Simulation summary

When MoO2F2(a) → MoOF2(a) + O(a) on the Mo(110) surface with a preadsorbed silicon density of 10.7 atoms/nm² (slab cell with a surface area of 1.12 nm²) is calculated with r²SCAN+rVV10//rev-vdW-DF2 (remark: the same calculation in rev-vdW-DF2 missed its lab check on clean surfaces' barriers; the barrier may be too high, as the path starts above the reactants' lowest state; the clean surface was searched harder than the layer), the energy of the transition state less that on the clean surface, both relative to the gas is 2.64 eV.
When a free-standing (11-20) slab, 0.8 nm thick, of trigonal Ni2Al3 in P-3m1 (at 300 K, for charge transport in the [0001] direction in a slab of 4 atomic planes) is calculated with r²SCAN (remark: not checked against measurements), the ballistic conductance per width (Fermi level shifted by -0.2 eV) is 7.15 G₀/nm, the ballistic conductance per width (Fermi level shifted by -0.1 eV) is 6.61 G₀/nm, the ballistic conductance per width (Fermi level shifted by +0.1 eV) is 6.70 G₀/nm and the ballistic conductance per width (Fermi level shifted by +0.2 eV) is 6.66 G₀/nm.
We ran r²SCAN on an O atom (bonded to 3 Ga; 3.05 Å from the defect) at interstitial H (charge -1; as a hydroxyl; nearest metals Ga at 2.4 Å, Ga at 2.5 Å, Ga at 2.6 Å, Ga at 2.8 Å and Zn at 3.0 Å) in amorphous Ga-Zn oxide (Ga:Zn = 2:1) (remark: not checked against measurements; a learned potential made the glass; metals trap two of the electrons; includes a lasting rearrangement of the glass; without the cell's charged background, about 0.2 eV higher per unit of positive charge; with the core hole its sign may differ) and found that its initial-state O 1s binding-energy shift (relative to its element's mean in the defect-free film) is 0.65 eV and its initial-state O 1s binding-energy shift (relative to the same atom without the defect) is 0.01 eV.
We ran r²SCAN on the Ba(Hf)–Cu(i) center in baddeleyite-type HfO2 (in the q = -1 charge state) and found that its Bader charge of Hf (one atom 2.8 Å from the defect's centre) is 2.59 e, its Bader charge of Hf (one atom 3.1 Å from the defect's centre) is 2.56 e, its Bader charge of O (one atom 3.2 Å from the defect's centre) is -1.35 e, its Bader charge of O (one atom 3.3 Å from the defect's centre) is -1.30 e, its Bader charge of O (one atom 3.5 Å from the defect's centre) is -1.33 e and its Bader charge of O (one atom 3.6 Å from the defect's centre) is -1.30 e.
We ran r²SCAN with a full core hole on the mean spectrum of 8 random O atoms in amorphous In-Zn oxide (In:Zn = 5:1) (defect-free, quenched sample 6, 1 eV broadening, energy scale calibrated to ZnO's measured peak) (remark: not checked against measurements; a learned potential made the glass) and found that its peak cross-section of the O K-edge absorption (1st of 2 peaks) is 1.05 Mb and its peak cross-section of the O K-edge absorption (2nd of 2 peaks) is 0.71 Mb.
We ran r²SCAN on interstitial O in amorphous In-Ga-Zn oxide (In:Ga:Zn = 1:3:2) (at a site where it rests at charge 0 as a peroxide ion, with O bonded to Ga at 1.88 Å, Zn at 2.05 Å, and O bonded to Zn at 2.13 Å, In at 2.21 Å) (remark: a learned potential made the glass; not checked against measurements, and a related check on crystals missed; a single hole may be bound too weakly; one site in one model; includes a lasting rearrangement of the glass) and found that its transition level below conduction band (0/-1) is 0.58 eV, its transition level below conduction band (-1/-2) is 1.24 eV, its transition level above valence band (0/-1) is 1.05 eV and its transition level above valence band (-1/-2) is 0.39 eV.
When a shorted capacitor of tetragonal (P4mm) PbTiO3 (001) between RuO2-ended SrRuO3(001) electrodes (17 cation planes thick, ending in PbO, cubic perovskite SrRuO3 strained to fit the film, abrupt single-domain model, with La in place of all the outermost cations at its top interface, polarized away from the top interface) is calculated with LDA on r²SCAN+rVV10 geometries (remark: the same calculation in HSE06 missed its lab check; sensitive to spin; carriers spilled into the film in r2SCAN+rVV10, so barriers and fields reflect a pinned band edge, not the interface), the electron barrier (interface that the polarization points away from) is 0.45 eV, the electron barrier (interface that the polarization points toward) is -0.15 eV, the hole barrier (interface that the polarization points away from) is 1.16 eV and the hole barrier (interface that the polarization points toward) is 1.76 eV.
We ran r²SCAN on Y on Al's site next to Zn on Al's site in wurtzite AlN in P63mc (in its lowest form at each charge) (remark: not checked against measurements) and found that its lowest principal value of the elastic dipole (positive if it expands the crystal) (charge 0) is 13.7 eV, its middle principal value of the elastic dipole (positive if it expands the crystal) (charge 0) is 23.4 eV and its highest principal value of the elastic dipole (positive if it expands the crystal) (charge 0) is 24.1 eV.
We ran detailed balance with unit sticking on rev-vdW-DF2 on AlH2(Me-amd) adsorbed on Al-terminated RuAl(100) (Me-amd: N,N'-dimethylacetamidinate) (remark: this method missed its lab check on binding energies) and found that its log10 of the desorption rate constant in s⁻¹ (300 °C) is -1.4 and its log10 of the desorption rate constant in s⁻¹ (400 °C) is 1.7.
When the homogeneous gas-phase protolytic reaction between Ta(NH2)I4 and NH3 producing Ta(NH2)2I3 and HI is calculated with PW6B95-D3(BJ)//ωB97X-D3(BJ) (remark: the same calculation in ωB97M-V missed its lab check on transition metals' reaction enthalpies), the reaction enthalpy at 298 K is 37.8 kJ/mol.
When S at the Mo(110)/N-terminated wurtzite AlN(000-1) coincidence interface (one impurity atom per 0.84 nm², near-coincidence match of 6:5 surface cells, in-plane rotation 19.5°, misfit accommodated by straining AlN 1.4% and -0.6%) is calculated with r²SCAN (remark: this method missed its lab check; an idealized interface, with no sites tried inside the AlN; includes a transfer of charge that parted faces wouldn't have), the Rice-Wang change in the work of separation per solute atom (negative if embrittling) (solute on the AlN fracture surface) is -0.27 eV and the change in the work of separation per area (solute on the AlN fracture surface) is -0.05 J/m².
When the reaction O-H* + Mn(MeCp)(CO)3 → O-Mn(CO)3* + MeCpH (first ligand exchange) on α-cristobalite SiO2(101) with 4.9 single silanols per nm² (1.63 nm² cell) is calculated with RPBE//r²SCAN+rVV10 (remark: not checked against measurements), the adsorption energy before reaction (negative if bound) is 0.20 eV, the reaction energy (from the separated reactants to the separated products) is 1.91 eV, the reaction energy (from the separated reactants to the adsorbed products, before desorption) is 2.17 eV and the desorption energy of the gaseous product is -0.26 eV.
When Be on Ga's site next to Mn on Ga's site in wurtzite GaN in P63mc (charge +1, spin 1, about Cs symmetry) is calculated with HSE06, the net spin on all the Be atoms is 0.01 electrons, the net spin on all the Ga atoms is 0.10 electrons, the net spin on all the Mn atoms is 2.20 electrons and the net spin on all the N atoms is -0.30 electrons.
We ran r²SCAN+rVV10 on the reaction O-H* + Sn(NMe2)4 → O-Sn(NMe2)3* + HNMe2 (first ligand exchange) on hydroxylated monoclinic ZrO2(-111), with 2.3 terminal OH, 2.3 bridging OH and 2.3 H2O per nm² (1.33 nm² cell) and found that its length of the new Sn-O bond in the product is 1.98 Å.
When the reaction AlMe2* → AlMe* + Me* (further dissociation; following AlMe3 → AlMe2* + Me*; the grafted Al is bonded to three N and one Si of the surface) on bare β-Si3N4(0001) (A_cell = 1.50 nm²) is calculated with r²SCAN+rVV10 (remark: a ligand had already left the adsorbed group, unlike in the equation; the starting fragment isn't quite the equation's; so low a frequency is only rough), the lower bound on the transition state's imaginary frequency is 176 cm-1.
We ran HSE06 on Mo(i) in α-Al2O3 in R-3c (charge +2, spin 1, about S6 symmetry, nucleus: O with 4 Al at 1.87 to 1.97 Å, 4.25 Å from the atom with the most spin, mean of 6 alike) and found that its isotropic ¹⁷O hyperfine coupling a is -0.49 MHz, its axial ¹⁷O hyperfine coupling b (A∥ = a + 2b) is -0.23 MHz, its quadrupole coupling eQVzz/h of ¹⁷O is 2.25 MHz, its field-gradient asymmetry η is 0.73, its net spin on the atom (in its Voronoi cell) is 0.001 electrons and its net p spin on the atom (in its PAW sphere) is 0.001 electrons.
We ran collision theory for hard spheres 5 Å across on the gas-phase insertion RhCl(PF3)2 + SiCl2 → Rh(SiCl3)(PF3)2 (remark: not checked against measurements; no saddle was found, and the real rate may be far lower; may be far slower at low pressure) and found that its log10 of an upper bound on the rate constant in cm³ molecule⁻¹ s⁻¹ (100 °C, high-pressure limit) is -9.6, its log10 of an upper bound on the rate constant in cm³ molecule⁻¹ s⁻¹ (200 °C, high-pressure limit) is -9.5, its log10 of an upper bound on the rate constant in cm³ molecule⁻¹ s⁻¹ (300 °C, high-pressure limit) is -9.5 and its log10 of an upper bound on the rate constant in cm³ molecule⁻¹ s⁻¹ (400 °C, high-pressure limit) is -9.5.
We ran binary-encounter-Bethe (BEB) theory on G0W0 levels//ωB97X-D3(BJ) on gaseous La(NCO)3 (name: tris(isocyanato)lanthanum) (remark: not checked against measurements) and found that its electron-impact ionization rate coefficient (Maxwellian electrons, kT = 2 eV) is 3.3e-16 m³/s, its electron-impact ionization rate coefficient (Maxwellian electrons, kT = 3 eV) is 3e-15 m³/s, its electron-impact ionization rate coefficient (Maxwellian electrons, kT = 5 eV) is 2.1e-14 m³/s and its electron-impact ionization rate coefficient (Maxwellian electrons, kT = 10 eV) is 1.2e-13 m³/s.
We ran HISS on the Zr(Ga)–V(Ga) center in monoclinic Ga2O3 (first Ga site 4-coordinate by O, mean 1.84 Å, second Ga site 4-coordinate by O, mean 1.84 Å, spin-only moments 2 μB (charge +2) and 1 μB (charge +1)) (remark: the same atoms are lower as another defect; one charge is never the lowest (negative U); the pair isn't bound at some charges; this method missed its lab check) and found that its transition level above valence band (+2/+1) is 1.80 eV and its transition level below conduction band (+2/+1) is 3.59 eV.
We ran HSE06 (partly with r²SCAN force constants) + T-matrix and Boltzmann transport on Mo(In) in InAs (charge state +1, 2 unpaired electrons, free-carrier scattering neglected, defect concentration 1 × 10²⁰ cm⁻³) (remark: the same calculation in r2SCAN missed its lab check on dopants that give free carriers; the defect's scattering is probably a little low; leaves out scattering by the defect's spin or reorientation) and found that its mean phonon-defect scattering rate (0.5 THz) is 0.033 ns⁻¹, its mean phonon-defect scattering rate (1 THz) is 1.2 ns⁻¹, its mean phonon-defect scattering rate (1.5 THz) is 14 ns⁻¹ and its mean phonon-defect scattering rate (2 THz) is 48 ns⁻¹.
When the Zr(Y)–H(i) center in cubic Y2O3 in Ia-3 (charge -1, C1 symmetry, local vibrational mode: the 3rd highest of 3) is calculated with r²SCAN, the isotope shift of the harmonic wavenumber (D in place of the defect's H) is -252.8 cm-1 and the harmonic H/D wavenumber ratio (D in place of the defect's H) is 1.361.
We ran r²SCAN+rVV10 on rev-vdW-DF2 geometries on an ordered monolayer of the carboxylic acid C5H10O2 (R-COOH → RCOO* + ½ H2, R = butyl) on clean titanium (0001) surface (5.39 × 10¹⁴ molecules/cm², 2 per cell) (remark: not checked against measurements; r2SCAN+rVV10's magnetism here may be an artefact; a carboxylate has bent over, and binds through its carbon too; without spin, though the layer may be magnetic) and found that its reaction energy per molecule (from the uncoated surface and the gas, negative if favourable) is -5.23 eV.
When the band of the twist of SiH2 bonded to N and O (mixed with the C-C stretch of CH3 bonded to C; one mode per cell) at the reacting site before the step O-SiH2(NHtBu)* + H2O → O-SiH2(OH)* + tBuNH2 (earlier: SiH2(NHtBu)2 binds at O-H and loses NHtBu as tBuNH2) on amorphous InGaZnO4 with 6.9 OH/nm² (1.2 nm² per periodic cell) is calculated with r²SCAN+rVV10 (remark: such values missed their lab check in r2SCAN+rVV10; one small patch, and a learned potential made the glass), the harmonic wavenumber is 810 cm-1.
We ran r²SCAN+rVV10//rev-vdW-DF2 on NiCp(NO) adsorbed on Si-terminated NiSi2(111) precovered with 7.8 H per nm² (slab cell with a surface area of 1.15 nm²) (remark: the same calculation in rev-vdW-DF2 missed its lab check on clean surfaces; the layer rearranges into a higher form than its reference, and a lower one may exist) and found that its adsorption energy (negative if bound) is -0.69 eV and its change in adsorption energy from the clean surface (positive if weaker) is 1.15 eV.
When an O atom (bonded to 2 In and 1 Ga; 3.96 Å from the defect) at an O vacancy with one H 2.9 Å away (charge -1; as H on metal; the missing O was bonded to 2 In, 1 Ga and 1 Zn; the metals nearest to the vacant site are In at 1.4 Å, Ga at 1.7 Å, In at 2.5 Å, Zn at 2.5 Å and In at 3.6 Å) in amorphous In-Ga-Zn oxide (In:Ga:Zn = 3:1:1) is calculated with r²SCAN (remark: such values missed their lab check; a learned potential made the glass; metals trap two of the electrons, and in HSE06 such forms are almost never as stable as charge +1), the quadrupole coupling C_Q of ¹⁷O is 5.20 MHz and the field-gradient asymmetry η is 0.66.
We ran PBEsol on antipolar o-HfO2 (Pbca) with 6.25% Gd cation substitution compensated by 1.56% vacancies on the O sublattice (lattice-matched to the polar phase's (001) plane under -2% biaxial strain, own minimum-energy orientation, cation disorder from a single Hf30Gd2O63 SQS) (remark: not checked against measurements) and found that its energy relative to the polar Pca21 film is -37.9 meV per formula unit.
We ran HSE06 ΔSCF on r²SCAN+rVV10 geometries on a Si atom (in C3H9Si; bonded to 3 C, and to O of the surface) of reacted SiHMe3 (split into C3H9Si (on O) and H (on La)) on bare (0001)-oriented slab of hexagonal La2O3 (adsorbed at an areal density of 0.83/nm²) (remark: its lab check passed, but had no case like this; other products may be lower; a little less sure, as it converged slowly) and found that its core-level Si 2p3/2 binding energy (from the vacuum level of the adsorbate-free surface, calibrated to one measured line) is 105.49 eV.
We ran TASK on r²SCAN geometries on wurtzite CdSe (P63mc) with an Br-for-Se substitution level of 2.78%, 4.9×10²⁰ per cm³ (periodic doping, neutral charge state, lattice vectors held at pristine r2SCAN+rVV10 values, SOC off) (remark: the same calculation in HSE06 missed its lab check) and found that its theoretical change in the band gap (undoped host with as many electrons in jellium) is -0.040 eV, its rise of the absorption edge (undoped host with as many electrons in jellium) is 1.070 eV, its optical effective mass (undoped host with as many electrons in jellium) is 0.339 m_e and its unscreened plasma energy (undoped host with as many electrons in jellium) is 1.41 eV.
When Hf0.25Zr0.75O2 in the tetragonal P42/nmc structure with La replacing 12.5% of the cations, charge-balanced by vacancies on 3.12% of the O sites (fully relaxed, single Zr21Hf7La4O62 SQS) is calculated with HSE06 on r²SCAN+rVV10 geometries (remark: not checked against measurements; the tetragonal cell is distorted, and is tetragonal only on average), the theoretical band gap (counting any defect levels) is 5.44 eV.
When an N atom (bonded to 2 C and Si; one of 3 alike) of intact adsorbed SiH(NMe2)3 on bare Co(0001) surface (adsorbed at an areal density of 1.19/nm²) is calculated with PBEsol ΔSCF on r²SCAN+rVV10 geometries (remark: its lab check passed, but had no case like this; at best metastable, as a reacted form is lower; the hole is probably overscreened in this small cell), the core-level N 1s binding energy (from the Fermi level, calibrated to one measured line) is 398.96 eV.
When the fourth transition state in the aqueous cleavage of the Si-N bond of Si(NH2)2(OH)-NH2 (a cluster model of silicon nitride) by H3PO4 with H3O⁺ (3 further explicit waters, etchant at 1 mol/L, its parts already together, associative path; at this point: H transfer) is calculated with B3LYP-D4/C-PCM, the Si-N distance (bond to the leaving group) is 1.959 Å and the magnitude of the imaginary frequency is 518 cm-1.
We ran HSE06 on r²SCAN geometries on F_O-doped MgZnO2 (Pmc21) at 6.25% site fraction, 2.6×10²¹ F/cm³ (ordered alloy, periodic array of neutral dopants, site beside 2 Mg and 2 Zn, at the undoped r2SCAN lattice, site symmetry m, no spin-orbit coupling) (remark: not checked against measurements; another form is close in energy, and other methods may prefer it) and found that its Fermi level above the conduction band edge (undoped host with as many electrons in jellium) is 1.692 eV.